Computed values

DFT-LDA run on GaN in the flat-layer P6_3/mmc-type hexagonal structure (planarity imposed), with Ca on 8.33% and Si on 8.33% of cation sites, in-plane lattice fixed to that of wurtzite (0001) at 0% biaxial strain, one Ga40Ca4Si4N48 special quasirandom structure (remark: the same calculation in HSE06 missed its lab check) finished: calculated band gap (counting any defect levels) = 1.83 eV
DFT (PBEsol) run on layered hexagonal (held flat) AlN with Y on 33.3% of the cation sites, clamped to the wurtzite phase's (0001) plane at -2% biaxial strain, one quasi-random Al32Y16N48 cell (remark: not checked against measurements) finished: relative energy with respect to the wurtzite film = 409.5 meV per formula unit
r2SCAN meta-GGA run on amorphous mixed oxide of indium, gallium and zinc in the atomic proportions 2:1:1, Ga atom (neighbours O at 1.84, 1.89 and 1.95 Å; nearest metal In at 2.97 Å; 1.75 Å from the defect) with the most spin in its sphere at an O vacancy with one H 2.0 Å away (charge 0; as H on metal; the missing O was bonded to 1 In, 1 Ga and 1 Zn; the metals nearest to the vacant site are Ga at 1.7 Å, In at 2.3 Å, Zn at 2.6 Å, Zn at 2.9 Å and Ga at 3.4 Å) (remark: not checked against measurements; a learned potential made the glass; this method's Ga and In couplings were 30 to 70% too small in two measured radicals; the isotropic part lacks core polarization; this form is never the stable one in HSE06) finished: Ga-69 isotropic HFCC = 2540 MHz, ⁶⁹Ga principal hyperfine coupling (smallest in magnitude) = 2465 MHz, principal ⁶⁹Ga HFCC (middle in magnitude) = 2467 MHz, gallium-69 principal hyperfine parameter A of largest magnitude = 2689 MHz
r2SCAN meta-GGA run on a-InGaO (In:Ga = 1:5), Ga atom (bonded to 4 O; to 5 O without the defect; 2.40 Å from the defect) at an O vacancy (charge 0; the missing O was bonded to 4 Ga; nearest metals Ga at 1.9 Å, Ga at 1.9 Å, Ga at 2.4 Å, Ga at 2.8 Å and Ga at 3.1 Å) (remark: not checked against measurements; a learned potential made the glass; includes a lasting rearrangement of the glass; with the core hole its sign may differ) finished: initial-state contribution to the Ga 1s binding energy shift from the average over Ga atoms in the defect-free film = -0.23 eV, initial-state Ga 1s core-level binding energy shift relative to the same atom in the defect-free structure = -0.17 eV
r²SCAN+rVV10 run on Ge(100)-(2×1) slab fully I-capped at the dimers, one I per dimer atom, etch step (*Ge)2(*GeI)GeI + H2O(g) → (*Ge)2GeI(OH) + *GeHI (H2O breaking the Ge-Ge dimer bond), simulation cell with a 1.28 nm² cross-section parallel to the surface (remark: not checked against measurements) finished: adsorption energy before reaction (negative if bound) = -0.21 eV, energy change from the separated reactants to the product = 1.09 eV
PBEsol + harmonic transition-state theory on rescaled r²SCAN geometries and vibrations run on NbB2 (#191), Cl interstitial migration, along [001], the fastest diffusion direction (remark: not checked against measurements; the real crystal is probably full of vacancies, unlike this ideal one; the small cell strains the interstitial, raising its energy; the small cell strains the saddle, raising its energy; most of the impurity would be trapped at vacancies, so a measured diffusivity would be lower) finished: common logarithm of the diffusion constant in m² s⁻¹ at 100 °C = -16.9, common logarithm of the diffusion constant in m² s⁻¹ at 400 °C = -12.5, common logarithm of the diffusion constant in m² s⁻¹ at 800 °C = -10.4, diffusion E_a (local Arrhenius slope, 400 °C) = 0.74 eV, common logarithm of the diffusion frequency factor D₀ in m²/s at 400 °C = -6.9
r2SCAN meta-GGA run on antipolar orthorhombic (Pbca) HfO2 with Sc on 3.12% of the cation sites and P on 3.12% of the cation sites, stress-free, one quasi-random Hf30ScPO64 cell (remark: not checked against measurements) finished: calculated band gap (counting any defect levels) = 4.60 eV
HSE06 on r²SCAN geometries run on a-GaZnO (Ga:Zn = 1:2), O atom (bonded to 1 Ga and 3 Zn; 2.95 Å from the defect) at interstitial H (charge +1; as a hydroxyl; nearest metals Ga at 2.4 Å, Zn at 2.5 Å, Zn at 2.5 Å, Zn at 2.7 Å and Zn at 2.7 Å) (remark: such values missed their lab check; a learned potential made the glass; includes a lasting rearrangement of the glass) finished: NQCC C_Q for ¹⁷O = 2.78 MHz
TASK run on C at an interstitial site near the interface between (1-100)-oriented 4H-SiC and its SiO2 overlayer, in SiO2 (amorphous), d = 5.1 Å from interface 2, bonded neighbours 1 O + 1 Si and 1 O + 2 Si in charge states +2 and -2, respectively (remark: one site in one model; includes a wider rearrangement of the stack; its depth differs with its charge; the same calculation in HSE06 missed its lab check) finished: effective U for charge state 0 = 2.78 eV, effective U for charge state -1 = 0.66 eV
B3LYP-D4/C-PCM run on transition state in the aqueous cleavage of the Si-Ge bond of Si(GeH3)(OH)2-GeH3 (a cluster model of SiGe) by HF, no further explicit waters, etchant at 1 mol/L, direct path with no adduct; at this point: Si-F forms, Si-Ge breaks and H transfer finished: length of the Si–Ge bond to the leaving group = 2.722 Å, imaginary frequency magnitude = 1043 cm-1, incipient Si–F bond length = 2.408 Å, angle of the bond being formed to the leaving-group bond = 74 °
r2SCAN meta-GGA run on wurtzite GaN, Si–vacancy defect pair (Si_Ga–V_Ga), charge -2, C1 symmetry, local vibrational mode: the 2nd highest of 6 found about its light atoms, mostly of atoms other than the defect's Si (remark: the defect has a further local mode, which wasn't calculated; may lie within the host's longitudinal optical band) finished: ν_harm = 764 cm-1, ω_harm (defect ²⁸Si → ³⁰Si) = 762 cm-1, mode wavenumber in the harmonic approximation (one N 1.79 Å from the defect's Si labelled as ¹⁵N rather than ¹⁴N) = 757 cm-1
rev-vdW-DF2 run on dissociation of Ru(CO)5* into Ru(CO)4* and CO* on the Al-terminated RuAl(100) slab precovered by CO at 6.2 per nm², 1.61 nm² of surface per periodic cell (remark: this method missed its lab check on clean surfaces' barriers) finished: activation energy from the adsorbed reactant = 0.32 eV, ΔΔE_TS (covered − clean, each vs. gas phase) = 0.03 eV
LAK on r²SCAN geometries run on amorphous mixed oxide of indium, gallium and zinc in the atomic proportions 1:3:6, Zn atom (bonded to 3 O; to 4 O without the defect; 3.86 Å from the defect) at an O vacancy holding one H (charge +1; as H on metal; the missing O was bonded to 1 Ga and 3 Zn; nearest metals Zn at 1.7 Å, Zn at 2.1 Å, Ga at 2.7 Å, Zn at 2.7 Å and Ga at 3.5 Å) (remark: such values missed their lab check; a learned potential made the glass) finished: QCC C_Q for Zn-67 = 49.6 MHz
r²SCAN+rVV10 run on AlN(0001) with 75% F coverage relative to the top-layer Al sites, surface Al atom (bonded to 3 N, and to Br of the adsorbate; 1.7 Å below the adsorbate-free surface's top heavy atom) beside reacted HBr (split into Br (on Al) and H (on F)), adsorption density 1.00 nm⁻² (remark: the slab has an unscreened polarization field; other products may be lower) finished: minimum Al–N bond length = 1.89 Å, Al-N bond length (max) = 1.91 Å, bond length between surface Al and adsorbate Br = 2.38 Å
r²SCAN on HSE06 geometries run on beta-Ga2O3, C–Mg defect pair (C_O–Mg_Ga), charge 0, spin 1/2, on the O site with 3 Ga at a mean 1.91 Å and the Ga site with 6 O at a mean 2.00 Å, about C1 symmetry, nucleus: Ga with 3 O at 1.83 to 1.89 Å and 1 C at 1.93 Å, 1.93 Å from the atom with the most spin finished: e²qQ/h for ⁶⁹Ga = -42.4 MHz, net unpaired spin inside the atomic Voronoi polyhedron = 0.012 electrons
r²SCAN+rVV10 run on clean (110) surface of tungsten, surface W atom (bonded to 10 W, and to 2 C of the adsorbate; 0.1 Å above the adsorbate-free surface's top heavy atom) beside intact adsorbed Mo(C6H6)2, adsorption density 0.88 nm⁻² (remark: partly dissociated, with a bond stretched by over 18%) finished: W-W bond length (min) = 2.69 Å, longest W-W bond distance = 3.19 Å, min. W-C bond length (C in adsorbate) = 2.22 Å, maximum W–C bond distance to the adsorbate = 2.44 Å
r2SCAN meta-GGA run on a-GaZnO (Ga:Zn = 5:1), Ga atom (neighbours O at 1.79, 1.79, 1.88 and 1.95 Å; nearest metal Ga at 2.62 Å; 2.44 Å from the defect) at an O vacancy (charge +2; the missing O was bonded to 2 Ga and 1 Zn; nearest metals Zn at 2.1 Å, Ga at 2.4 Å, Ga at 2.6 Å, Ga at 2.9 Å and Ga at 3.2 Å) (remark: not checked against measurements; a learned potential made the glass; without the cell's charged background, about 0.2 eV higher per unit of positive charge; with the core hole its sign may differ) finished: initial-state contribution to the Ga 1s binding energy shift from the average over Ga atoms in the defect-free film = 0.58 eV, initial-state Ga 1s core-level binding energy shift relative to the same atom in the defect-free structure = 0.71 eV
r²SCAN with a full core hole run on a-InZnO (In:Zn = 2:1), O atom (neighbours In at 2.06 Å (which has 5 O), In at 2.17 Å (6 O), In at 2.25 Å (6 O), In at 2.30 Å (5 O)), quenched structure 7, no defects, broadening of 1 eV, energy axis shifted so the ZnO peak matches experiment (remark: such values missed their lab check; a learned potential made the glass) finished: oxygen K-edge photoabsorption onset (defined by σ reaching 0.25 Mb) = 531.61 eV, O K-edge XAS intensity-weighted average energy (IWAE, 528–548 eV) = 538.48 eV, energy position of peak 1 of 3 in the O K-edge X-ray absorption near-edge structure = 533.4 eV, energy position of oxygen K-edge XANES peak 2 of 3 = 538.6 eV, O K-edge XANES peak position (peak 3 of 3) = 545.1 eV
r2SCAN meta-GGA run on polar orthorhombic (Pca21) Hf0.5Zr0.5O2 with La on 6.25% of the cation sites and P on 6.25% of the cation sites, stress-free, one quasi-random Hf14Zr14La2P2O64 cell, uniform polarization reversal with the polar and spacer layers swapping roles (remark: not checked against measurements; the polar phase is strongly distorted; a more distorted form of the stress-free polar phase is lower) finished: barrier height for polarization switching = 35.6 meV per formula unit, ΔE between final and initial polarization states, E_final − E_initial, with dopants kept on their original sites = 11.6 meV per formula unit, spontaneous polarization P_s (half the switched charge along c) = 40.4 μC/cm²
binary-encounter-Bethe (BEB) theory on G0W0 levels//ωB97X-D3(BJ) run on gaseous IrCl4, name: iridium tetrachloride (remark: not checked against measurements) finished: peak total electron-impact ionisation cross-section = 19.3 Å², electron energy at the peak of the ionisation cross section = 70 eV
HSE06 on r²SCAN geometries run on amorphous InGaZnO4 of low density (5.24 g/cm³), O atom (bonded to 1 Ga and 2 Zn; 2.79 Å from the defect) at an O vacancy (charge 0; the missing O was bonded to 2 Ga and 1 Zn; nearest metals Ga at 1.3 Å, Ga at 1.5 Å, Zn at 3.1 Å, Ga at 3.9 Å and In at 3.9 Å) (remark: such values missed their lab check; a learned potential made the glass; the sign means little, as η is near 1) finished: NQCC C_Q for ¹⁷O = -4.76 MHz
rev-vdW-DF2 run on α-cristobalite SiO2(101) with 4.9 single silanols per nm², band of the bend of OH bonded to Hf and Si (one mode per cell) at the reacting site before the step O-HfBr3* + H2S → O-HfBr2(SH)* + HBr (earlier: HfBr4 binds at O-H and loses Br as HBr), 1.6 nm² cell (remark: such values missed their lab check in r2SCAN+rVV10) finished: ν̃_harm = 1123 cm-1
RPBE on r²SCAN geometries run on MoP (#187), Ca-on-Mo substitution (Ca_Mo), chemical potentials bounded by the elemental phases or spontaneous vacancy formation, competing compounds not considered (remark: not checked against measurements) finished: dissolution energy of Ca from bulk Ca (Mo-rich) = 1.69 eV, dissolution energy of Ca from bulk Ca (P-rich) = 0.43 eV
HSE06 on r²SCAN+rVV10 geometries run on wurtzite ZnS with Ca on 25% of the cation sites, stress-free, one quasi-random Zn36Ca12S48 cell, uniform polarization reversal through the layered hexagonal structure finished: calculated band gap (at the transition state) = 2.83 eV
PBEsol on r²SCAN+rVV10 geometries run on a free-standing (001) film of 6 cation layers cut from antipolar orthorhombic (Pbca) HfO2, indexed on a 10.0 × 5.2 × 5.0 Å cell, bare, doped with 1 La for Hf and 1 interstitial H per 52 Å² cell, dopants in the outermost cation layer (remark: the same calculation in r2SCAN+rVV10 missed its lab check; includes a rearrangement of a face with the dopants in the middle) finished: segregation energy relative to the film center (negative if favorable) = -2.464 eV per La
ωB97X-D3(BJ) run on an intermediate of the gas-phase ligand exchange IrH3F3 + SiH4 → IrH4F2 + SiH3F, quartet, whose only reacting bonds are the old Ir-F and the new Si-F finished: distance between the Si and F atoms that become bonded in the reaction = 1.65 Å, Mayer bond order of the Si–F bond formed in the reaction = 0.88
r2SCAN meta-GGA run on BP:C (F-43m, N_C = 6.7×10²⁰ cm⁻³, 1.56% of P sites), neutral dopants arranged periodically, fixed undoped r2SCAN cell, without spin-orbit interaction (remark: not checked against measurements) finished: penetration of the Fermi level into the valence band = 0.226 eV, E_CBM − E_F = 1.622 eV
rev-vdW-DF2 run on P(CH3)3* on Al/Cu-terminated θ-CuAl2(101) (remark: this method missed its lab check) finished: ΔE_ads (negative for stable adsorption) = -1.22 eV, formation energy w.r.t. CH4(g) + PH3(g) + H2(g) = 0.13 eV
PBEsol on HSE06 geometries run on alpha-Al2O3 (#167), C–La defect pair (C_O–La_Al), charge +1, spin 1/2, about C1 symmetry, nucleus: Al with 6 O at 1.83 to 2.03 Å, 2.53 Å from the atom with the most spin (remark: this charge is never the stable one; the isotropic part lacks core polarization) finished: ²⁷Al Fermi contact coupling A_iso = 21.1 MHz, ²⁷Al dipolar hyperfine coupling b (A_∥ = a_iso + 2b) = 1.53 MHz
harmonic transition-state theory on RPBE//rev-vdW-DF2 run on reaction SiH3CH3* → CH3* + SiH3* on Si-terminated CoSi2(111) precovered with 1.3 iPr-amd per nm², 1.49 nm² cell, iPr-amd: N,N'-diisopropylacetamidinate (remark: the reactant is unbound in this method, so this means little) finished: log10(k_f/s⁻¹) at 200 °C = -19.3, log10(k_f/s⁻¹) at 300 °C = -14.2, log10(k_f/s⁻¹) at 400 °C = -10.5
r²SCAN+rVV10//rev-vdW-DF2 run on CH3CH2OH adsorbed on Rh(111) precovered with 2.5 Me-amd per nm², 1.57 nm² cell, Me-amd: N,N'-dimethylacetamidinate (remark: the same calculation in rev-vdW-DF2 missed its lab check on clean surfaces; the slab's lower magnetic state isn't used) finished: ΔE_ads (negative for stable adsorption) = -0.94 eV
r²SCAN+rVV10 run on perovskite BaTiO3 with 4 Nd for Ba and 4 Al for Ti in 8 formula units, one quasi-random cell, stress-free, space group Cc (remark: not checked against measurements) finished: effective coordination number of Nd = 11.0, maximum displacement of neodymium atoms from their ideal sites = 0.16 Å, average Ti–ligand bond length = 1.950 Å, d_min of Ti bonds = 1.915 Å, effective coordination number of Ti = 6, maximum displacement of titanium atoms from their ideal sites = 0.02 Å